perovskite BaTiO₃ with 2 substitutional Na_Ba and 1 V_O in 8 formula units, lowest arrangement found, stress-free, space group Pm, pseudocubic axes a ≤ b ≤ c | LDA (remark: the same calculation in PBEsol on the r2SCAN+rVV10 structure missed its lab check) | optical permittivity along a: 6.30 | optical permittivity along b: 5.78 | optical permittivity along c: 5.85
the reaction H2* → 2 H* on Ru(10-15) precovered with 2.4 Me-amd per nm², 1.69 nm² cell, Me-amd: N,N'-dimethylacetamidinate | RPBE//rev-vdW-DF2 (remark: the clean surface's cell may differ in width) | energy of the transition state less that on the clean surface, both relative to the gas: 0.86 eV
gaseous Mo(allyl)3, name: tris(allyl)molybdenum | G0W0@ωB97X-D3(BJ)//ωB97X-D3(BJ) (remark: not checked against measurements) | binding energy of occupied level 1 (counted from the highest, with levels of like energy grouped): 6.8 eV | binding energy of occupied level 2 (counted from the highest, with levels of like energy grouped): 7.1 eV | binding energy of occupied level 3 (counted from the highest, with levels of like energy grouped): 7.2 eV | binding energy of occupied level 4 (counted from the highest, with levels of like energy grouped): 8.0 eV | binding energy of occupied level 5 (counted from the highest, with levels of like energy grouped): 8.6 eV | binding energy of occupied level 6 (counted from the highest, with levels of like energy grouped): 8.8 eV
zirconium disilicide (ZrSi₂) in #63, random distribution of C on the Si sublattice, 5.9 per 100 lattice sites, or 9% of the Si sites, atoms at rest, averaged over directions | PBEsol + Kubo-Greenwood | residual resistivity: 98.1 μΩ cm | residual resistivity per defect concentration: 17 μΩ cm per % of sites